Calculated properties

When NaYMnWO₆ (P2₁, #4) (start: r²SCAN) is calculated with G₀W₀@r²SCAN, the r2SCAN+G0W0 band gap is 3.25 eV, the G0W0/r2SCAN lowest spin-allowed direct bandgap is 3.25 eV, the energy separation between spin-up and spin-down conduction band edges from one-shot GW on r2SCAN is 0.00 eV and the VBM spin splitting from G0W0 with an r2SCAN starting point is 0.00 eV.
When NaMnO2 (Pmmn) (start: r²SCAN) is calculated with G₀W₀@r²SCAN, the r2SCAN+G0W0 band gap is 3.15 eV, the G0W0/r2SCAN lowest spin-allowed direct bandgap is 3.22 eV, the energy separation between spin-up and spin-down conduction band edges from one-shot GW on r2SCAN is 0.00 eV and the VBM spin splitting from G0W0 with an r2SCAN starting point is 0.00 eV.